amorphous In-Zn-O with In:Zn = 1:3, Zn atom (bonded to 4 O; 3.69 Å from the defect) at interstitial H (charge -1; as a hydroxyl; nearest metals In at 2.3 Å, Zn at 2.4 Å, Zn at 2.6 Å, In at 2.7 Å and Zn at 2.7 Å) / r2SCAN (remark: such values missed their lab check; a learned potential made the glass; it may ionize in a larger cell; metals trap two of the electrons, and in HSE06 such forms are almost never as stable as charge +1) / nuclear quadrupole coupling constant C_Q of ⁶⁷Zn 17.9 MHz / asymmetry ηQ of the quadrupole coupling tensor 0.46
4H-SiC, Au interstitial (Au(i)), spin-polarized, total moment 1 μB at charge state 0 and 0 μB at charge state -1, not the lowest-energy structure but a metastable one at charge state 0 / HSE06 (remark: one charge is never the lowest (negative U); such values missed their lab check) / emission bandwidth at 0 K for electron capture by a center of charge 0 0.34 eV / free-to-bound emission linewidth at 0 K (hole capture in charge state -1) 0.37 eV
the second intermediate in the aqueous cleavage of the Si-N bond of Si(OH)3-N(SiH3)2 (a cluster model of silicon nitride) by F⁻, 3 further explicit waters, etchant at 1 mol/L, associative path; at this point: adduct / B3LYP-D4/C-PCM / Si(central)–N(leaving) bond length 2.104 Å / d(Si–F) of the new bond 1.694 Å / angle between the newly formed bond and the leaving-group bond 175 deg
ligand dissociation (Ti(CH3C(CH2)CH3)Cl3* → TiCl3* + CH3C(CH2)CH3*) on the Al termination of γ-TiAl(110) / rev-vdW-DF2 (remark: this method puts whole depositions too far uphill) / energy change of the surface reaction, each species adsorbed on its own 0.03 eV
bare Ru(0001) surface, adsorbed product of the step BH3 → BH2* + H*, at a coverage of 0.99/nm² / r2SCAN on r2SCAN+rVV10 geometries (remark: the product may have lower forms) / WF after adsorption 4.93 eV
otherwise H-covered GaN(0001), strained by +1.5% in its plane, reaction NH2* + H* → NH3(g) (recombinative desorption) at two neighbouring top atoms (Ga-NH2 and Ga-H), H on three top atoms in four, 1.08 nm² cell / transition-state theory on HSE06-D3(BJ)//r2SCAN+rVV10 (remark: r2SCAN+rVV10 missed its lab check on barriers; the products lie above the transition state) / log10(k/s⁻¹) at 700 °C 5.7 / log10(k/s⁻¹) at 900 °C 6.9 / log10(k/s⁻¹) at 1100 °C 7.7
protonolysis reaction SnCl4(g) + CH3OH(g) → Sn(CH3O)Cl3(g) + HCl(g) / ωB97M-V//ωB97X-D3(BJ) / enthalpy of reaction at 298 K 50.2 kJ mol⁻¹ / ΔG of reaction at 100 °C and 1 bar 49.8 kJ mol⁻¹ / ΔG of reaction at 200 °C and 1 bar 50.0 kJ mol⁻¹ / ΔG of reaction at 300 °C and 1 bar 50.2 kJ mol⁻¹ / ΔG of reaction at 400 °C and 1 bar 50.3 kJ mol⁻¹
bilayer of WSSe (Se-W-S from the bottom) on MoSSe (S-Mo-Se from the bottom) midway between AbA BcB and AbA CaC stacking, sites labeled bottom to top, uppercase for anions and lowercase for cations, strained to the same lattice parameter / r2SCAN+rVV10 (remark: not checked against measurements) / energy relative to AbA BcB stacking 12.51 meV per unit cell / interlayer spacing d (between the facing atomic planes) 3.422 Å / ΔV (top vacuum − bottom vacuum) 51.6 mV
fcc Cu symmetric tilt Σ5 (210)/[001] GB with W solute, solute at the most compressed Cu site of the GB, 1 atom per 0.86 nm² / r2SCAN (remark: this method missed its lab check) / solute segregation energy, referenced to a substitutional site in bulk Cu (negative values favour segregation) -0.08 eV
alpha-quartz SiO2 (space group P3221, #154), Ag at the Si position (Ag(Si)), charge -2, spin 1/2, about C2 symmetry, nucleus: Si with 4 O at 1.59 to 1.62 Å, 6.23 Å from the atom with the most spin, mean of 2 alike / PBEsol on HSE06 geometries (remark: the isotropic part lacks core polarization) / isotropic HFCC of ²⁹Si -1.59 MHz / b(²⁹Si) (A∥ = a + 2b) -0.17 MHz
amorphous Al2O3 with 7.2 OH/nm², reaction Mo(CO)6 → Mo(CO)5* + CO at a full inhibitor layer of butyltrihydroxysilane (bound by Si(nBu)(OH)3 + OH* → SiC4H11O3* + H2O; 3.6 per nm²), less one molecule per cell,, 1.11 nm² supercell, gas pressure 10 Pa / transition-state theory on optB88-vdW//r2SCAN+rVV10 (remark: not checked against measurements; one patch of a glass that a learned potential made; the slab has a lower form; with estimated vibrations) / log10(r_net / s⁻¹) per site at 150 °C, competing reactions neglected -17.2 / log10(r_net / s⁻¹) per site at 250 °C, competing reactions neglected -13.9 / log10(r_net / s⁻¹) per site at 350 °C, competing reactions neglected -11.7
TiN(001)–amorphous ZrO2–TiN(001) junction with O added at an areal density of 5.2 nm⁻², O atom (bonded to 2 Ti at 1.92 to 2.09 Å and 1 Zr at 2.03 Å; 2.5 Å from the defect's centre; 1.8 Å into the amorphous ZrO2 from the electrode's outer plane) at interstitial O (1.7 Å into the amorphous ZrO2 from the electrode's outer plane) in a stack / r2SCAN ΔSCF (remark: atoms' shifts narrowly missed their lab check; one small model of the interface; includes a wider rearrangement of the stack; atoms move off their sites; the shift's zero is unsure by a few tenths of an eV) / O 1s binding energy shift with respect to the average in defect-free amorphous ZrO2 at 3–5.5 Å from the metal -0.44 eV